1. InAl3Sb3As in P3m1: MACE-MPA-0 (machine-learned potential) volume 29.6 Å³/atom